Simulation summary

compound; space group; system; functional; remark; volume [Å³/atom]
Ga2NAs; P3m1; -; PET-MAD-S 1.6 (machine-learned potential); -; 17
ε-InSe; P-6m2; uniaxial strain ∥ [11-20]: +0.5%; r²SCAN+rVV10; -; 30
Pt2NiRu5; I4/mmm; -; r²SCAN+rVV10; -; 13
YSH; P63/mmc; -; r2SCAN; -; 15
ZrSSe; P-3m1; -; vdW-DF3-opt2; -; 24
In4N2PSb; P3m1; -1% equibiaxial strain in (0001); r²SCAN+D3(BJ)-ATM; -; 22
La6LuScO2; Fm-3m; -1% equibiaxial strain in (001); rMS-RPBEl; -; 27
CuPb2As3; Cc; -; MACE-MPA-0 (machine-learned potential); -; 28
HfTiN2S; I4mm; -; SCAN+rVV10; -; 18
Au2AgGa; I4/mmm; -; PET-OMat-S (machine-learned potential); doubtful: it relaxed to a cell whose proportions differ from the given one's by over 8%; 18
Hf3MoCN3; Amm2; -; r²SCAN+D3(BJ)-ATM; -; 11
Y2O2Se; I4/mmm; -; r2SCAN; -; 18